DFT results

| compound | space group | case | functional | remark | result |
|---|---|---|---|---|---|
| monoclinic HfO2 | P21/c | Nb on Hf's site next to Sr on Hf's site, charge 0, spin 1/2, about C1 symmetry, nucleus: Sr with 7 O at 2.33 to 2.47 Å, part of the defect, 2.37 Å from the atom with the most spin | PBEsol on HSE06 geometries | this charge is never the stable one; the sign means little, as η is near 1 | ⁸⁷Sr quadrupolar coupling constant C_Q 64.8 MHz |
| bare, unpassivated (110) GaAs | - | O atom (bonded to 3 Ga of the surface) of reacted N2O (split into N2 (with no bond to the surface) and O (on Ga)), surface coverage 0.74 nm⁻² | r2SCAN on r2SCAN+rVV10 geometries | other products may be lower | Bader atomic charge q(O) in the electronic ground state -1.26 e; Bader atomic charge q(O) in the core-hole final state, hole charge counted -0.81 e; ΔN_Bader of the adsorbate (core-hole state minus ground state, overestimates charge transfer) 0.55 |
| β-gallium oxide | - | Zr-for-Ga substitution paired with a Ga vacancy, Ga sites with 4 O ligands, mean bond length 1.84 Å, and 4 O ligands, mean bond length 1.84 Å, net spin moment 1 μB when the charge is +1 and 2 μB when it is 0, metastable geometry at charge +1 | hybrid DFT (HSE06) | it has rearranged away from the named sites; one charge is never the lowest (negative U); may be a broken-symmetry spin state; the host also self-traps holes; its two charges lie on unlike sites; from an extrapolated curve; such barriers missed their lab check, and real ones can be far lower | classical hole trapping barrier from configuration-coordinate potential energy curves, defect charge 0 before capture 0.14 eV; E_b (Marcus), hole capture, q = 0 0.17 eV |
| amorphous In-Ga-Zn oxide (In:Ga:Zn = 4:1:1) | - | O atom (neighbours Ga at 1.83 Å (which has 4 O), In at 2.15 Å (4 O), In at 2.15 Å (5 O); 2.47 Å from the defect) at interstitial H (charge -1; as H on metal; nearest metals In at 1.9 Å, In at 2.0 Å, In at 2.7 Å, In at 2.9 Å and In at 3.5 Å) | LAK on r2SCAN geometries | such values missed their lab check; a learned potential made the glass; usually not the lowest form at this charge | nuclear quadrupole coupling constant C_Q of ¹⁷O 3.57 MHz; quadrupole asymmetry parameter η 0.55 |